r²SCAN+U gives VMnLiF6 [P321] a formation energy of -3.14 eV/atom. r2SCAN predicts that SrTl2O2 [P-3m1] has a formation energy of -1.62 eV/atom.